Simulation summary

Within rev-vdW-DF2, SiN adsorbed on Ir(211) is found to have a shortest bond from adsorbate N to surface Ir of 1.99 Å, a shortest bond from adsorbate Si to surface Ir of 2.38 Å and a N-Si bond length within the adsorbate of 1.78 Å.